Simulation summary

formation of the Hf(OH)₃⁺/Cl⁻ ion pair in electron collisions with free HfCl(OH)₃ molecules by B2GP-PLYP-D3(BJ)//ωB97X-D3(BJ) (remark: not checked against measurements) → thermochemical onset at 0 K 8.29 eV
hydroxyl-terminated wurtzite ZnO(0001) with bridging OH at a surface density of 5.6 nm⁻², N atom (bonded to 2 H and C, and to Zn of the surface; donating 2 H bonds to O) of intact adsorbed aniline, adsorbed at an areal density of 0.92/nm² by r2SCAN ΔSCF on r2SCAN+rVV10 geometries (remark: the slab has an unscreened polarization field; the slab's own field lowers the top's lines by roughly 0.2 eV against the substrate's; a bond of the surface opens) → N 1s binding energy (referenced to the vacuum level of the adsorbate-free surface, calibrated to one measured line) 403.14 eV
underdense amorphous InGaZnO₄ of density 5.24 g/cm³, Ga atom (bonded to 4 O; 1.80 Å from the defect) at an O vacancy (charge 0; the missing O was bonded to 2 Ga and 1 Zn; nearest metals Ga at 1.7 Å, Ga at 1.8 Å, Zn at 1.9 Å, Zn at 2.9 Å and Zn at 3.6 Å) by HSE06 on r2SCAN geometries (remark: such values missed their lab check; a learned potential made the glass) → ⁷¹Ga quadrupole coupling constant (C_Q) -19.2 MHz
interstitial F at the metastable form of the coincidence interface of Si-terminated NiSi2(111) with O-terminated α-quartz SiO2(0001), one solute atom per 0.88 nm², matched at 7:4 surface cells, rotated by 19.1°, SiO2 strained by 2.4% and 2.4% by r2SCAN (remark: not checked against measurements; an idealized interface, with no sites tried inside the SiO2; the partner has distorted; the clean interface may be only metastable) → minimum segregation energy over all sites, referenced to an interstitial site in bulk NiSi₂ (negative = attractive) -4.01 eV
La-doped monoclinic Hf₀.₅Zr₀.₅O₂ (P21/c) with La on 12.5% of cation sites and charge-compensating vacancies on 3.12% of O sites, epitaxial constraint: polar phase (001), biaxial strain +2%, orientation of lowest energy for this phase, 1 SQS, Hf₁₄Zr₁₄La₄O₆₂ by r2SCAN+rVV10 (remark: not checked against measurements) → mean strain-clamped static permittivity, electronic plus ionic 19.8, static out-of-plane κ at fixed strain, long and twofold axes in the film plane 22.1, mean optical dielectric constant 4.64, smallest principal component of the clamped static dielectric tensor 17.2, median principal value of the static relative permittivity tensor, constant strain 20.1, largest principal static dielectric constant at fixed strain 22.1
amorphous In-Ga-Zn-O (In:Ga:Zn = 3:1:2), O atom (neighbours Ga at 1.88 Å (which has 3 O), Zn at 1.96 Å (4 O), In at 2.24 Å (5 O), Zn at 2.31 Å (4 O); 2.24 Å from the defect) at an O vacancy (charge 0; the missing O was bonded to 2 In, 1 Ga and 1 Zn; nearest metals Ga at 1.5 Å, In at 1.9 Å, Zn at 2.0 Å, In at 2.6 Å and Ga at 3.0 Å) by HSE06 ΔSCF on r2SCAN geometries (remark: not checked against measurements; a learned potential made the glass) → O 1s XPS binding energy shift vs. the mean over O atoms in the defect-free film -0.01 eV
second transition state in the aqueous cleavage of the Si-C bond of Si(OH)3-C≡CH (a cluster model of a low-k film, as made or after a plasma) by HF2⁻, 3 further explicit waters, etchant at 1 mol/L, associative path; at this point: Si-C breaks by B3LYP-D4/C-PCM → internuclear distance of the scissile Si–C bond to the leaving group 2.647 Å, absolute value of the imaginary frequency 169 cm⁻¹
(2×2)-O_fcc/Ir(111) at θ_O = 0.25, Se atom (bonded to 2 H, and to Ir of the surface) of intact adsorbed H2Se, adsorbed at an areal density of 0.98/nm² by r2SCAN on r2SCAN+rVV10 geometries → ground-state Bader charge of Se 0.37 e, atoms-in-molecules (AIM) charge on Se with the core vacancy present and its charge counted 0.23 e, extra electrons in the adsorbate's Bader volumes with the core hole relative to the ground state (overestimate of charge transfer) 0.67